Calculations on Pb6C5Ge [Cm] with PBEsol (remark: doubtful: it includes the strain energy of another functional's geometry) yield an energy of formation of 1.35 eV/atom.

Calculations on SrVF5 [C2/c] with PBE+U yield a lattice constant a of 9.505 Å, a lattice constant b of 6.813 Å, a lattice constant c of 8.023 Å and a β of the conventional cell of 114.9 °.

With LDA, we obtain for Be5CdO6 [Cm] a density of 4.346 g/cm³, a mean distance to the nearest neighbour of 1.639 Å, a lattice constant a of 9.926 Å, a lattice constant b of 2.741 Å, a lattice constant c of 7.614 Å and a β of the conventional cell of 110.8 °.

Calculations on YFeSi [P4/nmm] with RPBE yield a volume of 18.1 Å³/atom.

Calculations on smithsonite (ZnCO3) [R-3c] ((10-10) in-plane biaxial strain of +1.5%) with PBEsol yield a mean electron mass of 0.67 m_e.

Calculations on VCo2Ni13Ga4 [P4/mmm] with PBE yield a volume of 11.4 Å³/atom.

Calculations on Al3Te4 [Fd-3m] with r2SCAN yield a density of states within about 0.4 eV of the Fermi level of 0.261 states/eV per atom.

With GW (G₀W₀@PBE), we obtain for ordered Mg0.5Hg0.5S [P-4m2] ((001) in-plane biaxial strain of -2.4%) a theoretical smallest direct gap of 1.972 eV.

With SevenNet-0 (machine-learned potential), we obtain for Ni4Mg3Si3 [Pm] a bulk modulus of 107 GPa.

Calculations on PtFe [P-6m2] with PBE yield a net moment of 1.56 μB/atom. Experiment gives PtFe (L1_0, P4/mmm) a saturation moment per atom of 1.7 μB (approximate value, magnetometry).

Calculations on hexagonal-diamond Ge ([11-20]–[0001] shear strain: +3.6%) with PBE yield an energy relative to the unstrained cell of 3.460 meV/atom and a shear stress of 1.287 GPa.

With HSEsol, we obtain for In2GaAs3 [Cm] (ordered Cm structure) a theoretical band gap of 0.15 eV.

Calculations on B20 MnSi ((001) in-plane biaxial strain of -0.5%) with revTPSS yield a density of states within about 0.2 eV of the Fermi level of 0.515 states/eV per atom, a spin polarisation near the Fermi level of -72.60 % and a largest spin moment on one atom of 1.057 μB. Experimentally, unstrained MnSi (B20, P213) has an ordered moment of 0.4 μB (for Mn, approximate, helical ordered state).

Calculations on Ag6AsPO8 [P23] (at 8 GPa) with PBE+D3 yield a volume of 13.2 Å³/atom.

Calculations on ordered Cs0.5K0.5Cl0.5I0.5 [R3m] with PET-MAD-S 1.6 (machine-learned potential) (remark: without LO-TO splitting) yield a top optical phonon of 129 cm-1.

Calculations on 8H-SiC (-3% strain applied along the [0001] axis) with GFN1-xTB (tight binding) yield a mean electron mass of 0.54 m_e. When unstrained SiC (alpha, wurtzite, P63mc) is measured, the electron mass is 0.6 m_e (300 K).

With LDA, we obtain for ScB3N4 [Imm2] (lattice parameters set to AlB3N4 values) a density of states within about 0.2 eV of the Fermi level of 0.128 states/eV per atom.

With GW (G₀W₀@PBE), we obtain for ordered AlP0.5Sb0.5 [P-4m2] a theoretical smallest direct gap of 1.238 eV.

Calculations on La2ScAlO6 [P4/mmm] with RPBE (remark: doubtful: it includes the strain energy of another functional's geometry) yield an energy of formation of -3.06 eV/atom.

With PET-OMAD-S (machine-learned potential), we obtain for GaAl2As3 [P3m1] ((11-20) in-plane biaxial strain of -2%) an energy relative to the unstrained cell of 7.930 meV/atom and a mean in-plane stress, positive in tension of -2.797 GPa.

With SCAN, we obtain for TaMoCo6 [P-6m2] a density of states within about 0.2 eV of the Fermi level of 0.862 states/eV per atom.

With r2SCAN, we obtain for VWN2 [Pmn2_1] ((001) in-plane biaxial strain of +1.5%) a volume of 11.5 Å³/atom.

With r2SCAN, we obtain for ordered Zr0.5Ti0.5N [Cmmm] ((010) in-plane biaxial strain of -1%) a lattice constant a of 8.789 Å, a lattice constant b of 12.61 Å, a lattice constant c of 3.096 Å, a density of 6.470 g/cm³, a mean distance to the nearest neighbour of 2.152 Å and a shortest distance from Ti to its first shell of neighbours of 2.102 Å.

With SevenNet-0 (machine-learned potential), we obtain for PbSb [P-6m2] a volume of 29.9 Å³/atom.

Calculations on YSc2GaN4 [I-4m2] with PET-OMat-S+D3(BJ) (machine-learned potential) (remark: without LO-TO splitting) yield a top optical phonon of 598 cm-1.

With r2SCAN, we obtain for Zr2InN2 [I4/mmm] (at 2 GPa) a volume of 16.3 Å³/atom.

Calculations on MnNbP2 [P-3m1] with PBEsol yield a net moment of 0.47 μB/atom.

Calculations on NaLuS2 [R-3m] with PBE yield a theoretical band gap of 2.31 eV.

With GW (G₀W₀@PBE), we obtain for cubic WO3 ((110) in-plane biaxial strain of -3%) a theoretical band gap of 0.95 eV. As measured, unstrained WO3 (phase not stated) has a band gap of 2.7 eV (indirect, approximate).

Calculations on Si6C5Ge [Cm] (+0.8% strain applied along the [001] axis) with CHGNet 0.3.0 (machine-learned potential) yield a volume of 11.9 Å³/atom.

With PET-OMat-S (machine-learned potential), we obtain for Mn2Co4SnSb [R-3m] an energy of formation of -0.12 eV/atom.

With PBE, we obtain for Fe2CoNi [Pmmm] a density of states within about 0.2 eV of the Fermi level of 0.963 states/eV per atom, a mean Fermi velocity of 3.052 10⁵ m/s, a spin polarisation near the Fermi level of -54.18 % and a largest spin moment on one atom of 2.564 μB.